Computed values

## AgFe5Ge2 [Pn-3m], dopants far apart
PBEsol+DMFT results
largest local d moment surviving at long times in the paramagnet: 2.503 μB
largest instantaneous d-shell magnetic moment: 2.704 μB

## PtSn3SSe7 [P1], point defect Te(Se) (site 7 of 7), substituted fraction x = 1/14
HSE results
computed maximum bandgap in the neighbourhood of the Fermi energy: 0.755 eV
computed electronic gap between occupied and empty levels: 0.755 eV

## Bi2InPd7Te2 [I4/mmm]
AM05 results
DOS near EF (about ±0.4 eV): 0.418 states/eV per atom

## Mo3Hf [Immm]
HSE results
DOS near EF (about ±0.4 eV): 0.497 states/eV per atom

## Sn4GeC3 [P-43m]
GGA-PBEsol results
formation energy from the elements: 0.79 eV per atom

## PtPd3Co4 [Cm]
EAM (force field) results
bulk modulus: 200 GPa

## Sr2AlTe4 [P21/m]
PET-OMAD-S (machine-learned potential) results
G_Hill: 15.43 GPa
Hill-averaged Young's modulus: 39.66 GPa
ω_max(Γ) of the simulation cell: 343.1 cm^-1
Voigt-Reuss-Hill Poisson ratio ν_VRH: 0.285
longitudinal sound velocity vl (polycrystalline): 3.137 km s⁻¹
polycrystalline shear wave velocity: 1.719 km s⁻¹

## SrAgZnSi2 [I-4m2], (100) surface, 4.3 Å film
GGA-PBEsol results
surface formation energy: 1.04 J/m2

## Hf2VS6 [P-31m]
rVV10 results
formation energy from the elements: -1.40 eV per atom

## SnCdNa2S4 [I-4], point defect Li(Na) (site 2 of 2), substituted fraction x = 1/8
MS1 results
remark: doubtful: it includes the strain energy of another functional's geometry
substitution energy E_sub: 0.03 eV

## InYSe2S [Cm]
HSE06+D3 results
computed electronic band gap: 1.38 eV

## (11-20)-oriented GaPd2Ba surface [R-3m], 6.6 Å thin film
HSE results
computed electronic band gap: 0.00 eV

## NbTaSr2N2O4 [I4]
MS-B86bl results
average electron effective mass: 0.57 m_0

## Sc2Sb2S3Se3 [R3m]
r2SCAN+D3(BJ) results
length of lattice vector a: 3.868 Å
length of lattice vector c: 55.66 Å

## MgHfO3 [R-3], (10-11) surface, 17.5 Å film
HSEsol results
ionization potential: 7.37 eV

## MgRh2PdB [P2/m], Li substituting for Pd, 1 in 6
GGA-PBEsol results
substitution energy E_sub: 0.16 eV